Computed values

Within r²SCAN, interstitial H at the coincidence interface of Si-terminated CoSi2(111) with Ti(0001) (one solute atom per 0.86 nm², matched at 7:12 surface cells, rotated by 10.9°, Ti strained by -2.2% and -2.2%) (remark: this method missed its lab check; an idealized interface, with no sites tried inside the Ti; the partner has distorted; the fracture surfaces are metastable; the host has moments that may be an artifact; the interface was relaxed in a higher electronic state; the conductor would break within itself first) is found to have a Rice-Wang strengthening energy per solute atom (positive = strengthening, negative = embrittling), solute remaining on the Ti surface of -0.33 eV and a Δ(2γ_int), solute on the Ti fracture surface of -0.06 J/m².
Within one-shot HSE06 on r2SCAN+rVV10 orbitals and geometries, a free-standing (111) film of 3 cation layers cut from monoclinic (P21/c) HfO2 (bare) (remark: not checked against measurements; the k-mesh can miss a band edge) is found to have an ionisation energy I (mean of top and bottom faces) of 7.87 eV, an electron affinity χ (two-surface average) of 2.11 eV and a theoretical bandgap energy (counting any surface states) of 5.8 eV.
hexagonal Ti$_5$Si$_3$ was studied in RPBE//rev-vdW-DF2, where its formation energy from the elements equals -0.8 eV/atom. As measured, it has a formation enthalpy of -138.5 kcal/mol (298 K).
Within BEEF-vdW on rev-vdW-DF2 geometries, an ordered monolayer of the thiol C18H38S (R-SH → RS* + ½ H2, R = octadecyl) on bare Ag(111) substrate (remark: this kind of calculation missed its lab check; without the metal adatoms that real thiolates bind) is found to have a grafting density giving the lowest per-molecule energy (of 3.97, 4.63 and 5.56) of 4.63 molecules/nm².